DFT results

formula & theory & remark & E$_{seg}$ relative to the most stable bulk Ru site (negative = bound) [eV] \\
\hline
grain-boundary diffusion of C along the (11$\bar{2}$1)[1$\bar{1}$00] symmetric tilt boundary of hcp Ru & DFT-PBEsol & the same calculation in r2SCAN missed its lab check & -0.32 \\